Calculated properties

r2SCAN run on Al9Co2 in No. 14, (1 0 1) slab, ISPIN = 1 finished: surface energy σ = 1.50 J/m²